Calculated properties

Q: What does one-shot HSE06 on r2SCAN+rVV10 orbitals and geometries give for an isolated slab with 8 metal-atom layers built from bulk ferroelectric Pca21 Hf0.5Zr0.5O2 in the (110) orientation (polar c axis, alternating Hf and Zr planes, 2×1 supercell, clean surfaces) (remark: not checked against measurements)?
A: The surface energy (mean of both faces) is 1.59 J/m^2, the ΔE vs. bulk monoclinic (P21/c) is 523.9 meV per cation and the E_rel of the parent crystal (reference: bulk monoclinic P21/c) is 66.7 meV per cation.

Q: What does r2SCAN on r2SCAN+rVV10 geometries give for an isolated slab with 10 metal-atom layers built from bulk ferroelectric Pca21 ZrO2 in the (111) orientation (4 adsorbed H2O per face in a 46 Å² cell, negative face given 1 H⁺ taken from the positive face, polar direction c) (remark: not checked against measurements)?
A: The surface energy (mean of both faces, relative to the crystal and free H2O at 0 K) is -0.34 J/m^2, the energy above the monoclinic bulk (space group P21/c), with H2O referenced to the free molecule at 0 K is 1.7 meV per cation, the E_rel of the parent crystal (reference: bulk monoclinic P21/c) is 50.0 meV per cation and the H2O adsorption energy per cell relative to the bare film (negative = favorable) is -10.432 eV.

Q: What does PBEsol on r2SCAN+rVV10 geometries give for a nonpolar o-phase (Pbcn) HfO2 (101) film with 7 layers of metal ions and vacuum on both sides (4.9 x 5.7 x 5.2 Å reference cell for hkl, uncovered surfaces) (remark: not checked against measurements)?
A: The surface energy (mean of both faces) is 1.61 J/m^2, the ΔE vs. bulk monoclinic (P21/c) is 717.5 meV per cation, the E_rel of the parent crystal (reference: bulk monoclinic P21/c) is 133.1 meV per cation and the abs(E_vac(top face) − E_vac(bottom face)) is 0.28 eV.